First-principles data

SrSiAs2 in I-42d was studied in MS2, where its electron band mass equals 0.39 m0.
Within r2SCAN, Ga3InLa4O12 in P-1 is found to have an electron band mass of 0.52 m0.
The Au_Zn defect (site 4 of 5) in Zn5MgS3Se3 in Cm (1 in 15) was studied in PBEsol, where its substitution energy equals 2.36 eV.
Within PET-OMat-S (machine-learned potential), Y4ScAs5 in I4/m is found to have an E_form of -1.50 eV per atom.
Within Stillinger-Weber (force field), HgCd4S4Te in Cm is found to have a Voigt–Reuss–Hill shear modulus of 32.45 GPa, a Young's modulus (Voigt–Reuss–Hill average) of 81.97 GPa, a Hill-averaged Poisson ratio of 0.263, a longitudinal sound velocity v_l (polycrystalline) of 4.213 km/s, a transverse elastic wave velocity in the polycrystal of 2.389 km/s and a θ_D^el of 265.4 K.
Within SevenNet-0 (machine-learned potential), Sc3AsTe3 in P2_1/m is found to have a volume per atom of 27.0 A^3/atom.
the SrSbS2I(110) surface in P2_1/m (4.2 Å film) was studied in HSE06, where its electron affinity (EA) equals 3.40 eV.
BiSb3S2Se2Te2 in Pm was studied in PET-OMat-S+D3(BJ) (machine-learned potential), where its Voigt–Reuss–Hill shear modulus equals 17.05 GPa, its Young's modulus (Voigt–Reuss–Hill average) equals 43.49 GPa, its highest zone-center phonon frequency of the computed cell equals 239.7 1/cm, its ΔH_mix relative to Sb2SSeTe (Pm) and Bi2SSeTe (Pm) equals 3.831 meV per atom and its Hill-averaged Poisson ratio equals 0.276.
The Te_Se defect in bismuth oxyselenide in I4/mmm (1 in 5) was studied in optB88-vdW (remark: doubtful: it includes the strain energy of another functional's geometry), where its substitution energy equals 0.51 eV.
Within MACE-MPA-0 (machine-learned potential), Ga substituting for Ge in Cr3GeC in Cmcm (1 in 6) is found to have a substitution energy of 0.04 eV.
the Pt2TiMgSr(100) surface in I-4m2 (6.4 Å film) was studied in SevenNet-l3i5 (machine-learned potential), where its surface energy γ equals 0.94 J m-2.
the Zr4N3(100) surface in I4/mmm (6.8 Å film) was studied in HSE06 (remark: doubtful: it includes the strain energy of another functional's geometry), where its surface energy γ equals 1.58 J m-2.